- H₁₀B₂N₂ (Pc, #7): r²SCAN shear modulus 6 GPa, Young's modulus 15 GPa
- Cu₂CdGeTe₃Se (Cm, #8), Ag interstitial (Agᵢ): the study of a defect (r2SCAN+rVV10, against HSE06's band edges) defect's formation energy in mid-gap, under the growth that favours it 0.87 eV, interstitial's formation energy in mid-gap, from its element 0.82 eV
- NbS₅ (Cmcm, #63): r2SCAN+rVV10 barrier to sliding 4.49 meV/Å², barrier to sliding, at the harder gap if there are two 4.49 meV/Å²
- γ-TiCu (P4/nmm, #129), (110) facet: RPBE adsorption energy of O by RPBE -2.22 eV
- Zr₇IrO₁₆ (P1, #1): r²SCAN (remark: the magnetic order is undecided) largest atomic moment 0.48 μB, magnetisation 0.04 T, lead of parallel spins over the best other order 0.0 meV per magnetic atom
- Mn₃Fe₅ (Cmmm, #65): r²SCAN volume 12.3 Å³/atom
- Cr₂SiO₄ (Fddd, #70): HSE06 calculated band gap 3.94 eV
- Mn3Fe3Cu2 (Pmmm), (112) surface, slab: large: RPBE adsorption energy of H by RPBE -0.69 eV
- TiVN (P4/nmm, #129): r²SCAN shear modulus 140 GPa, Young's modulus 351 GPa
- Rb₂NaBiSe₄ (I-42m, #121): r²SCAN electronic permittivity by r2SCAN 5.71
- KBa₃LaIn₄Bi₅ (Pc, #7): r2SCAN+rVV10 energy of formation -0.76 eV/atom
- NaGaO₂ (R-3m, #166): HSE06 energy of formation -1.89 eV/atom